First-principles data

Within TPSS, ordered Si0.625Ge0.375 (space group P-43m, No. 215) (remark: doubtful: it includes the strain energy of another functional's geometry) is found to have an alloy formation energy referenced to the Fd-3m phases of germanium and silicon of 31.52 meV/atom.